First-principles data

| Formula | Symmetry | Case | measured | Theory | Calculated E$_{gap}$ [eV] |
|---|---|---|---|---|---|
| Bi$_{2}$S$_{2}$Te | C2/m, No. 12 | +0.75% uniaxial strain along [100] | - | PBE0 | 2.26 |
| CuAuBa$_{2}$ | R3m, No. 160 | +2.4% uniaxial strain along [1-100], other dimensions held | - | r2SCAN+SOC | 0.00 |
| AgCsF$_{2}$ | R$\bar{3}$m, No. 166 | on the lattice of RbAgF2 | - | HSE | 4.44 |
| SiGe$_{7}$ | P$\bar{4}$m2, No. 115 | at 2 GPa | - | AK13 | 1.02 |
| Cu3AuSn2 | P-3m1 | - | - | HSE | 0.00 |
| Al$_{4}$Ag$_{4}$S$_{5}$O$_{3}$ | P1, No. 1 | - | - | LDA | 0.71 |
| GaRhNa | P4/nmm, No. 129 | - | - | LDA | 0.00 |
| bromellite (BeO) | - | - | band gap = 10.6 eV | HSE12s | 9.94 |
| SrCsF$_{3}$ | R$\bar{3}$c, No. 167 | - | - | DD-r2SCANH+SOC | 11.78 |
| AlGa$_{2}$BP$_{4}$ | Amm2, No. 38 | -3% uniaxial strain along [010] | - | r²SCAN | 1.08 |
| Ga$_{2}$ScYN$_{4}$ | P4/mmm, No. 123 | - | - | HSE | 0.00 |
| In$_{3}$AlZnCdO$_{8}$ | R3m, No. 160 | - | - | LDA | 1.01 |
| WGe$_{5}$C$_{6}$ | C222, No. 21 | at 6 GPa | - | r2SCAN+SOC | 0.00 |
| TiCsO$_{6}$Cl | P312, No. 149 | - | - | HSE | 2.97 |
| SrRaSTe | R3m, No. 160 | - | - | HSE | 2.51 |
| AlPtMo$_{3}$Nb$_{3}$ | R3, No. 146 | - | - | r²SCAN | 0.00 |
| InZn$_{2}$PN$_{4}$ | Pmn2$_{1}$, No. 31 | - | - | TASK | 2.47 |
| ZrTiCGe | P$\bar{6}$m2, No. 187 | - | - | HSE | 0.00 |
| MgNaKSiS$_{4}$ | I222, No. 23 | - | - | HSE | 4.38 |
| Cr$_{2}$Mo$_{6}$ZrHf$_{3}$ | R3m, No. 160 | - | - | BEEF-vdW | 0.00 |
| In$_{2}$Sb$_{2}$S$_{3}$Se$_{3}$ | R3m, No. 160 | +2% biaxial strain in the (0001) plane, other dimensions held | - | r2SCAN+D3(BJ) | 1.04 |
| Bi2Sb2S2Te3Se | Cm | - | - | HSEsol | 0.71 |
| ZnBeGe$_{2}$P$_{2}$As$_{2}$ | P1, No. 1 | - | - | GGA-PBEsol | 0.78 |
| Zn$_{5}$S$_{3}$TeSe | P1, No. 1 | - | - | HSE | 2.73 |